DFT results

Crystal  Space group  System  Functional  Remark  Result
CH$_{3}$CH$_{2}$OH adsorbed on a (111) rhodium surface already carrying 1.9 ethylcyclopentadienyl ligands per square nanometer  -  slab area 1.57 × 10⁻¹⁴ cm² per cell  rev-vdW-DF2  this method missed its lab check on clean surfaces  adsorption energy (negative if bound) -0.56 eV
abstraction Zn(C$_{2}$H$_{5}$)$_{2}$(g) + NH$_{2}$(g) → Zn(CH$_{3}$CH)(C$_{2}$H$_{5}$)(g) + NH$_{3}$(g)  -  -  PW6B95-D3(BJ)//ωB97X-D3(BJ)  -  reaction enthalpy at 298 K -50.8 kJ/mol
non-crystalline In-Ga oxide of metal composition In:Ga = 1:2  -  O atom (neighbours Ga at 1.85 Å (which has 4 O), Ga at 1.98 Å (4 O), In at 2.13 Å (6 O); 3.9 Å from the defect) at an O vacancy holding one H (charge 0; as H on metal; the missing O was bonded to 4 Ga; nearest metals Ga at 1.7 Å, Ga at 2.0 Å, Ga at 2.1 Å, Ga at 2.1 Å and Ga at 3.3 Å)  r²SCAN  a learned potential made the glass; this form is never the stable one in HSE06  net s spin on the atom (in its PAW sphere) 0.008 electrons; net p spin on the atom (in its PAW sphere) 0.059 electrons
a single Fe adatom on monolayer 1T-PtSe2  -  -  transition-state theory on PBEsol with r2SCAN+rVV10's prefactor  the same calculation in r2SCAN+rVV10 missed its lab check on barriers  rate per path of hopping in the easiest direction (25 °C) 61 s⁻¹; rate per path of hopping in the easiest direction (100 °C) 8900 s⁻¹; rate per path of hopping in the easiest direction (250 °C) 2.6e+06 s⁻¹; rate per path of hopping in the easiest direction (400 °C) 6.1e+07 s⁻¹
a-InGaZnO$_{4}$ (6.9 OH/nm²)  -  C atom (in C4H13HfN2O; bonded to 3 H and N; one of 4 alike) of the adsorbed product of the step O-Hf(NMe2)3* + H2O → O-Hf(NMe2)2(OH)* + HNMe2 (earlier: Hf(NMe2)4 binds at O-H and loses NMe2 as HNMe2), adsorbate coverage of 0.86 per nm²  r2SCAN ΔSCF on r2SCAN+rVV10 geometries  not checked against measurements; one small patch, and a learned potential made the glass; the surface is metastable, as it has a lower form; the product may have lower forms  core-level C 1s binding-energy shift (relative to C bonded to 3 H and N in gaseous Hf(NMe2)4, a mean over 8 such atoms) -0.34 eV; initial-state part of the C 1s shift (relative to C bonded to 3 H and N in gaseous Hf(NMe2)4, a mean over 8 such atoms) 0.36 eV; final-state (screening) part of the C 1s shift (relative to C bonded to 3 H and N in gaseous Hf(NMe2)4, a mean over 8 such atoms) -0.70 eV
α-Al$_{2}$O$_{3}$  R-3c  lanthanum at the aluminum position, lowest-energy configuration for each charge state  HSEsol  the supercell may bias an open shell's anisotropy; not checked against measurements  lowest principal value of the elastic dipole (positive if it expands the crystal) (charge +1, Fermi level at the valence band top) 27.1 eV; middle principal value of the elastic dipole (positive if it expands the crystal) (charge +1, Fermi level at the valence band top) 28.5 eV; highest principal value of the elastic dipole (positive if it expands the crystal) (charge +1, Fermi level at the valence band top) 33.4 eV
Mo$_{2}$C  Pbcn  dissolved Sb, chemical potentials bounded by the elemental phases or spontaneous vacancy formation, competing compounds not considered  RPBE on r2SCAN geometries  not checked against measurements  equilibrium activation energy of diffusion as an interstitial, from its most stable site (Mo-rich) 4.25 eV; equilibrium activation energy of diffusion as an interstitial, from its most stable site (C-rich) 4.52 eV
Ti GB diffusion in bcc W (along the Σ3(111)[1-10] STGB)  -  -  RPBE  the same calculation in r2SCAN missed its lab check  activation energy including any defect formation (along [1-10]) 2.40 eV; activation energy including any defect formation (along [11-2]) 2.40 eV; activation energy in the easiest direction minus the bulk's -2.58 eV; activation energy in the easiest direction minus the bulk's, plus the segregation energy -2.47 eV
β-SiC  -  vanadium at the silicon position, 3C polytype, charge 0, spin 1/2, about D2d symmetry, nucleus: Si with 4 C at 1.89 Å, 4.36 Å from the atom with the most spin, mean of 4 alike  HSE  -  net spin on the atom (in its Voronoi cell) 0.000 electrons
bare Ta(110)  -  O atom (bonded to 3 Ta of the surface) of reacted N2O (split into N2 (on Ta) and O (on Ta)), coverage 0.81 per nm²  r2SCAN ΔSCF on r2SCAN+rVV10 geometries  not checked against measurements; other products may be lower  core-level O 1s binding-energy shift (relative to O bonded to N in gaseous N2O, after adding the adsorbate-free surface's work function) -6.24 eV; initial-state part of the O 1s shift (relative to O bonded to N in gaseous N2O, after adding the adsorbate-free surface's work function) -1.47 eV; final-state (screening) part of the O 1s shift (relative to O bonded to N in gaseous N2O, after adding the adsorbate-free surface's work function) -4.77 eV
orthorhombic antipolar Hf$_{0.5}$Zr$_{0.5}$O$_{2}$ (space group No. 61, Pbca) containing yttrium on 6.25% and tantalum on 6.25% of its cation sites  -  Hf$_{14}$Zr$_{14}$Y$_{2}$Ta$_{2}$O$_{64}$ SQS supercell, one configuration, matched to the polar phase's (001) plane at +2% biaxial strain, own lowest-energy orientation  GGA-PBEsol  not checked against measurements  computed band gap (counting any defect levels) 3.58 eV
dissociation of adsorbed AlH$_{2}$F into adsorbed AlHF and H on the Al/Ru-terminated RuAl(110) surface  -  -  harmonic transition-state theory on optB88-vdW//rev-vdW-DF2  the same calculation in rev-vdW-DF2 missed its lab check on barriers  log10 of the forward rate constant in s⁻¹ (200 °C) 12.3; log10 of the forward rate constant in s⁻¹ (300 °C) 12.4; log10 of the forward rate constant in s⁻¹ (400 °C) 12.6; log10 of the reaction probability per collision from the gas (300 °C) 0.0
ZnBr$_{2}$ (CdI$_{2}$ type) on SnS$_{2}$ as a parallel bilayer in the eclipsed AbC AbC stacking  -  registry given bottom first, anions in caps, strained to a shared lattice constant a  optB86b-vdW  not checked against measurements; sensitive to the choice of valence shells  interlayer spacing between the facing atomic planes 3.121 Å
glassy phosphosilicate network of composition Si$_{32}$P$_{4}$O$_{74}$ with 0.125 P atoms per Si  -  reaction Si-O + H2S → Si-SH + H-O of one molecule with one Si-O bond, for one 1.62 Å Si–O bond chosen for its low-energy transition state, attacked Si coordinated by 4 O, leaving O by 2 Si, Si–O–Si angle 132°  rev-vdW-DF2 on r2SCAN+rVV10 geometries  the same calculation in r2SCAN+rVV10 missed its lab check on reaction energies; the glass is a bond-switching model  reaction energy (from the free gas and the empty glass, negative if favourable) 0.42 eV
non-crystalline In-Zn oxide of metal composition In:Zn = 1:2  -  O atom (neighbours Zn at 1.99 Å (which has 3 O), Zn at 2.01 Å (4 O), In at 2.14 Å (5 O), In at 2.19 Å (6 O); 3.48 Å from the defect) at an O vacancy (charge +2; the missing O was bonded to 2 In and 1 Zn; nearest metals In at 2.1 Å, Zn at 2.2 Å, In at 2.3 Å, Zn at 2.6 Å and Zn at 3.2 Å), 1 eV broadening applied, energy calibrant: measured ZnO peak  r2SCAN with half a core hole  not checked against measurements; a learned potential made the glass  peak cross-section of the O K-edge absorption (1st of 3 peaks) 1.03 Mb; peak cross-section of the O K-edge absorption (2nd of 3 peaks) 0.86 Mb; peak cross-section of the O K-edge absorption (3rd of 3 peaks) 0.74 Mb
non-crystalline In-Ga oxide of metal composition In:Ga = 1:1  -  Ga atom (neighbours O at 1.83, 1.86, 1.86 and 1.89 Å; nearest metal Ga at 3.16 Å; 3.61 Å from the defect) at interstitial H (charge +1; as a hydroxyl; nearest metals Ga at 2.5 Å, In at 2.7 Å, In at 2.7 Å, Ga at 2.8 Å and In at 3.1 Å)  r2SCAN ΔSCF  not checked against measurements; a learned potential made the glass; without the cell's charged background, about 0.2 eV higher per unit of positive charge  core-level Ga 2p binding-energy shift (relative to its element's mean in the defect-free film) 0.24 eV
a Si dangling bond (backed by three N) with added H near the interface of Si3N4 on the polar faces of Al0.25Ga0.75N  -  5.1 Å into the amorphous Si3N4 from interface 2, the N face, (000-1), of Al0.25Ga0.75N against Si3N4  r²SCAN  one site in one model; a lower structure may be missing; a form with H as a separate proton is probably lower; not checked against measurements  binding energy (positive if bound) relative to a free H atom (charge 0 before and after) 4.02 eV; binding energy (positive if bound) relative to a free H atom (Fermi level at the VBM of Al0.25Ga0.75N) 2.81 eV
cubic diamond (C)  -  substitutional germanium atom neighboring a carbon interstitial, charge +1, C1 but nearly Cs symmetry, local vibrational mode: the 3rd highest of 3 found about its light atoms, mostly of atoms other than the defect's C  r²SCAN  -  harmonic wavenumber 1471 cm-1
amorphous oxide with a metal composition of In:Ga:Zn = 2:1:3  -  12 O atoms (those within 4 Å of the defect) at an O vacancy (charge 0; the missing O was bonded to 1 In and 2 Zn; nearest metals Zn at 1.2 Å, In at 1.8 Å, Zn at 2.5 Å, Zn at 3.3 Å and Zn at 3.3 Å)  r²SCAN  not checked against measurements; a learned potential made the glass  mean initial-state O 1s binding-energy shift (relative to the same atoms without the defect) 0.09 eV
α-quartz GeO$_{2}$  P3$_{1}$21  titanium at the germanium position, charge +1, spin 1/2, about C1 symmetry, nucleus: O with 1 Ge at 1.76 Å and 1 Ti at 1.77 Å, 2.89 Å from the atom with the most spin  r2SCAN on HSE06 geometries  a lower, rearranged state exists; in a test radical the isotropic part was over 25% off the all-electron value  isotropic ¹⁷O hyperfine coupling a -12.2 MHz; axial ¹⁷O hyperfine coupling b (A∥ = a + 2b) -13.5 MHz
reaction Co(tmeda)(C2H5)Cl* → Co(tmeda)Cl* + C2H5* on Co(0001)  -  tmeda: tetramethylethylenediamine  RPBE//rev-vdW-DF2  this method puts whole depositions too far uphill; a pose with a barely broken bond is lower  reaction energy (each species adsorbed separately) -0.41 eV
Au  Fm-3m  interstitial C at the coherent twin boundary on (111)  RPBE on rescaled r2SCAN geometries (VASP)  not checked against measurements  segregation energy (on the lowest site in the fault, negative if bound) -0.069 eV
reaction SiH3CH3* → CH3* + SiH3* on Si-terminated tetragonal MoSi2(112) precovered with 6.5 CH3 per nm²  -  slab area 1.24 × 10⁻¹⁴ cm² per cell  harmonic transition-state theory on optB88-vdW//rev-vdW-DF2  the same calculation in rev-vdW-DF2 missed its lab check on clean surfaces' barriers; the layer has a lower arrangement that the search missed; the barrier may be far too high, as the path may not begin at the reactant's lowest pose; the surface itself rearranges; counts from the reactant's rearranged layer; the top may be too high, as its layer is in a higher form than the reactant's; may include a further rebuilding of the surface  log10 of the reaction probability per collision from the gas (300 °C, if the layer doesn't block it) -28.4
Ti-doped 3C-SiC (F-43m, 7.6×10²⁰ cm⁻³, 1.56% of Si sites substituted)  -  neutral dopants arranged periodically, fixed undoped r2SCAN cell, without spin-orbit interaction  TASK on r2SCAN geometries  not checked against measurements  band velocity relative to the undoped band's (corrected for the array's band folding, conduction band, at the level that one electron per dopant would reach) 0.94; spectral weight kept by the unfolded band (conduction band, at the level that one electron per dopant would reach) 93 %; share of the band on Ti (conduction band, at the level that one electron per dopant would reach) 7.9 %; share of the band on the replaced atom before doping (conduction band, at the level that one electron per dopant would reach) 1.1 %